Simulation summary

monoclinic Hf6ScN in C2/c, #15 was studied in r2SCAN meta-GGA, where its crystal density equals 11.68 g/cm3, its decomposition energy (negative if stable) equals 30 meV per atom, its cohesive energy per atom equals 6.44 eV atom⁻¹ and its total density of states (TDOS) at E_F equals 0.69 per eV per atom.
Experimentally, Li (Im-3m) has a density of 0.53 g/cm³ (bcc, 298 K) and a cohesive energy of 1.63 eV per atom (bcc). bcc metallic lithium was studied in r2SCAN meta-GGA, where its crystal density equals 0.55 g/cm3, its decomposition energy (negative if stable) equals 0 meV per atom, its cohesive energy per atom equals 1.58 eV atom⁻¹ and its total density of states (TDOS) at E_F equals 0.43 per eV per atom.